DFT results

With rev-vdW-DF2, we obtain for the band of the bend of OH bonded to Si (mixed with the Si-O stretch of OH bonded to Si; motion of the slab's own bonds; the lower in wavenumber of 2 such; 3 modes per cell) at the reacting site after the step Zn-O-H* + HfCl4 → Zn-O-HfCl3* + HCl (earlier: ZnMe2 binds at O-H and loses Me as CH4, then H2O replaces the grafted group's Me with OH, releasing CH4) on Q³ α-cristobalite SiO$_2$(101) surface (4.9 SiOH nm⁻²) (cell covering 1.6 square nanometres) (remark: not checked against measurements; the product may have lower forms) an infrared intensity per cell for polarization perpendicular to the surface of 360 km/mol.

With DFT (PBEsol), we obtain for the band of the symmetric N-H stretch of NH2 bonded to Si (the lower in wavenumber of 2 such; one mode per cell) at the reacting site after the step N-H* + SiMe3(NMe2) → N-SiMe3* + HNMe2 on Si$_3$N$_4$ (amorphous, surface NH$_2$: 4.3 nm⁻², surface NH: 4.3 nm⁻²) (cell covering 1.2 square nanometres) (remark: not checked against measurements; one small patch, and a learned potential made the glass; the product may have lower forms; rough, from few k-points) an infrared intensity per cell, sum of the two in-plane polarizations of 75 km/mol.